When Sr2HfTiO6 (space group C2/m) is calculated with DFT (r2SCAN), the a-axis lattice constant is 9.774 angstrom, the cell length b is 5.653 angstrom and the lattice constant c is 5.679 angstrom.